{"formula": "tetragonal SrTiO3", "sg": "I4/mcm", "case": "Mg on Ti's site next to interstitial H, charge 0, spin 1/2, about C1 symmetry, nucleus: Mg with 6 O at 1.96 to 2.09 Å and 1 H at 2.00 Å, part of the defect, 2.05 Å from the atom with the most spin", "xc": "DD-PBE0 on HSE06 geometries", "remark": "this charge is never the stable one; some of the distortion may be the host's own", "quadrupole coupling eQVzz/h of ²⁵Mg [MHz]": -1.57, "net spin on the atom (in its Voronoi cell) [electrons]": -0.004}
{"formula": "amorphous In-Zn mixed oxide with a molar In-to-Zn ratio of 1:1", "case": "Zn atom (bonded to 3 O; 3.77 Å from the defect) at an O vacancy holding one H (charge -1; as H on metal; the missing O was bonded to 1 In and 2 Zn; nearest metals Zn at 1.7 Å, In at 1.9 Å, Zn at 2.0 Å, Zn at 3.1 Å and Zn at 3.4 Å)", "xc": "DFT (r2SCAN)", "remark": "such values missed their lab check; a learned potential made the glass; it may ionize in a larger cell; metals trap two of the electrons, and in HSE06 such forms are almost never as stable as charge +1", "quadrupole coupling C_Q of ⁶⁷Zn [MHz]": 50.2, "field-gradient asymmetry η": 0.22}
{"formula": "gaseous WO2(NEt2)2", "case": "name: bis(diethylamido)dioxotungsten", "xc": "G0W0@ωB97X-D3(BJ)//ωB97X-D3(BJ)", "remark": "not checked against measurements", "binding energy of occupied level 25 (counted from the highest, with levels of like energy grouped) [eV]": 26.8, "binding energy of occupied level 26 (counted from the highest, with levels of like energy grouped) [eV]": 27.3, "binding energy of occupied level 27 (counted from the highest, with levels of like energy grouped) [eV]": 27.7, "binding energy of occupied level 28 (counted from the highest, with levels of like energy grouped) [eV]": 27.9}
{"formula": "reaction Sc(Me-amd)Cp2* → Sc(Me-amd)(Cp)* + (Cp)* on Al/Sc-terminated Al3Sc(111) precovered with 2.5 CH3CH(CH2)CH3 per nm²", "case": "2.03 nm² cell, Me-amd: N,N'-dimethylacetamidinate", "xc": "harmonic transition-state theory on rev-vdW-DF2", "remark": "this method missed its lab check on clean surfaces' barriers; the barrier may be far too high, as the path may not begin at the reactant's lowest pose; the barrier may be far too high, as the top wasn't joined to the reactant; any barrier to entering the layer is left out; no saddle, as the path falls straight to the products; may be too fast, as any rise to the separated fragments isn't counted", "log10 of the reaction probability per collision from the gas (300 °C, if the layer doesn't block it)": -7.4}
{"formula": "non-crystalline In–Ga–Zn oxide with [In]:[Ga]:[Zn] = 2:1:1", "case": "Ga atom (bonded to 4 O; 3.36 Å from the defect) at interstitial H (charge -1; as a hydroxyl; nearest metals Zn at 2.6 Å, Ga at 2.7 Å, In at 2.7 Å, In at 2.7 Å and Zn at 3.1 Å)", "xc": "LAK on r²SCAN geometries", "remark": "such values missed their lab check; a learned potential made the glass; it may ionize in a larger cell; metals trap two of the electrons, and in HSE06 such forms are almost never as stable as charge +1", "quadrupole coupling C_Q of ⁷¹Ga [MHz]": 16.1}
{"formula": "amorphous TiSi2O6", "case": "one CO2 molecule, at one cell's lowest site, centred 3.13 Å from the nearest atom of the undisturbed glass, closest contact O to Ti 2.54 Å, at rest", "xc": "r²SCAN+rVV10", "remark": "a learned potential made the glass; for the intact gas, which may also react with the glass", "harmonic wavenumber of the guest with the glass held still (highest mode) [cm-1]": 2410, "harmonic wavenumber of the guest with the glass held still (2nd highest mode) [cm-1]": 1360, "harmonic wavenumber of the guest with the glass held still (3rd highest mode) [cm-1]": 640, "harmonic wavenumber of the guest with the glass held still (4th highest mode) [cm-1]": 630, "harmonic wavenumber of the guest with the glass held still (5th highest mode) [cm-1]": 140, "harmonic wavenumber of the guest with the glass held still (6th highest mode) [cm-1]": 120}
{"formula": "(-111) surface of monoclinic ZrO2, hydroxylated with 4.5 bridging OH per nm²", "case": "reaction O-Zr(NEt2)3* + H2O → O-Zr(NEt2)2(OH)* + HNEt2 (co-reactant's ligand exchange; following O-H* + Zr(NEt2)4 → O-Zr(NEt2)3* + HNEt2; the grafted Zr is bonded to two O of the surface), slab area 1.33 nm² per cell", "xc": "transition-state theory on r²SCAN+rVV10", "remark": "this method missed its lab check on barriers; the barrier may be largely the molecule's release from another site", "log10 of the rate of crossing the barrier in s⁻¹ (from the gas at 1 Torr, per free site, 300 °C)": 1.9, "log10 of the rate of crossing the barrier in s⁻¹ (from the gas at 1 Torr, per free site, 400 °C)": 2.0, "log10 of the rate constant of crossing the barrier in s⁻¹ (from the adsorbed state, 100 °C)": -3.3, "log10 of the rate constant of crossing the barrier in s⁻¹ (from the adsorbed state, 200 °C)": 0.2, "log10 of the rate constant of crossing the barrier in s⁻¹ (from the adsorbed state, 300 °C)": 2.4, "log10 of the rate constant of crossing the barrier in s⁻¹ (from the adsorbed state, 400 °C)": 4.0}
{"formula": "the reaction Al(N(CH3)2)2(Cp)* → Al(N(CH3)2)2* + (Cp)* on Al-terminated Ni2Al3(10-11)", "xc": "harmonic transition-state theory on RPBE//rev-vdW-DF2", "remark": "an adsorbate's ring lies on the surface, and has nearly left its metal", "log10 of the forward rate constant in s⁻¹ (200 °C)": 7.1, "log10 of the forward rate constant in s⁻¹ (300 °C)": 8.2, "log10 of the forward rate constant in s⁻¹ (400 °C)": 9.0}